RPBE on r2SCAN+rVV10 geometries gives one K atom on free-standing monolayer 1T-SnS2 with one S vacancy in the upper face (remark: not checked against measurements) a crossing barrier from the upper face to the lower face, with the landed adatom as initial state of 2.12 eV and a bottom-to-top penetration barrier (E_b) from the as-landed adsorbed state of 2.40 eV. r2SCAN+rVV10 predicts that a lone Mo atom on free-standing graphene with a single C vacancy, strained by +6% biaxially (remark: not checked against measurements; leaving the opening costs more) has a penetration barrier through the sheet from the landing site of 1.65 eV. RPBE on r2SCAN+rVV10 geometries gives one Re atom on free-standing monolayer h-BN with a six-atom hole (one ring) whose 6 rim atoms each carry one H (remark: not checked against measurements; the path didn't fully converge; a trap on the path costs more to leave) a penetration barrier through the sheet from the landing site of 0.11 eV. r2SCAN+rVV10 predicts that one Au atom on free-standing graphene with a single C vacancy, at 4% biaxial tension (remark: not checked against measurements; leaving the opening costs more) has a penetration barrier through the sheet from the landing site of 1.23 eV. r2SCAN+rVV10 predicts that one Pt atom adsorbed on 6% biaxially tensile-strained free-standing pristine graphene (remark: not checked against measurements) has a penetration barrier through the sheet from the landing site of 4.65 eV. RPBE on r2SCAN+rVV10 geometries predicts that Rh single atom + 2 V_S2 (adjacent columns) in free-standing 1H-MoS₂ monolayer (remark: not checked against measurements; leaving the opening costs more) has a penetration barrier through the sheet from the landing site of 1.88 eV. rev-vdW-DF2 gives Al single atom on pristine 1H-phase NbS₂ monolayer, free-standing (remark: not checked against measurements) a penetration barrier through the sheet from the landing site of 2.92 eV. r2SCAN+rVV10 gives one Ca atom on suspended graphene bearing a triple-vacancy defect (remark: not checked against measurements; leaving the opening costs more) a penetration barrier through the sheet from the landing site of 1.86 eV. RPBE on r2SCAN+rVV10 geometries predicts that one Cr atom on unsupported monolayer h-BN with one missing B atom (remark: not checked against measurements; leaving the opening costs more) has a penetration barrier through the sheet from the landing site of 1.45 eV. RPBE on r2SCAN+rVV10 geometries gives single Bi atom on free-standing monolayer 1H-MoS₂ with a V_MoS3 vacancy complex (one Mo and three neighbouring S, cut from the upper face) (remark: not checked against measurements; leaving the opening costs more) a crossing barrier from the upper face to the lower face, with the landed adatom as initial state of 1.49 eV and a bottom-to-top penetration barrier (E_b) from the as-landed adsorbed state of 1.45 eV. r2SCAN+rVV10 gives Na single atom + 2 V_Se2 (adjacent columns) in free-standing 1H-MoSe₂ monolayer (remark: not checked against measurements) a penetration barrier through the sheet from the landing site of 2.06 eV. HSE06+rVV10 on r2SCAN+rVV10 geometries predicts that one Sb atom on free-standing monolayer 1H-MoS2 with two S vacancies, one in each face and as close as they can be (remark: not checked against measurements) has a penetration barrier through the sheet from the landing site of 2.93 eV. HSE06+rVV10 on r2SCAN+rVV10 geometries gives single Re atom on free-standing graphene with a six-atom vacancy (one ring removed) whose 6 edge atoms are substituted by O (remark: not checked against measurements) a penetration barrier through the sheet from the landing site of 0.57 eV. r2SCAN+rVV10 gives Pt adatom on free-standing O-doped 1H-MoSe₂ monolayer (one upper-face Se replaced by O) (remark: not checked against measurements) a crossing barrier from the upper face to the lower face, with the landed adatom as initial state of 1.98 eV and a bottom-to-top penetration barrier (E_b) from the as-landed adsorbed state of 2.27 eV. RPBE on rev-vdW-DF2 geometries gives one Al atom on free-standing monolayer 1H-TaS2 with two S vacancies, one in each face and as close as they can be (remark: not checked against measurements) a penetration barrier through the sheet from the landing site of 1.90 eV. HSE06+rVV10 on r2SCAN+rVV10 geometries gives one Hf atom on free-standing monolayer h-BN with a single N vacancy (remark: not checked against measurements; a trap on the path costs more to leave; from below, a trap on the path costs more to leave; the highest hop lies on one face, not in the crossing; leaving the opening costs more) a crossing barrier from the upper face to the lower face, with the landed adatom as initial state of 2.00 eV and a bottom-to-top penetration barrier (E_b) from the as-landed adsorbed state of 2.00 eV.